Q: What does HSE give for intermetallic Y3Hg2Al7 (R-3m)?
A: The near-Fermi-level density of states (DOS, window half-width ≈ 0.4 eV) is 0.281 states/eV per atom.

Q: What does HSE give for Sc8AlInBi2N4 (Imm2)?
A: The near-Fermi-level density of states (DOS, window half-width ≈ 0.4 eV) is 0.390 states/eV per atom.

Q: What does TM give for In5BP2As4 (P4mm) (remark: doubtful)?
A: The near-Fermi-level density of states (DOS, window half-width ≈ 0.4 eV) is 0.391 states/eV per atom.

Q: What does GGA-PBEsol give for TiMoSi6C8 (R3m) (under an applied pressure of 5 GPa)?
A: The near-Fermi-level density of states (DOS, window half-width ≈ 0.4 eV) is 0.147 states/eV per atom.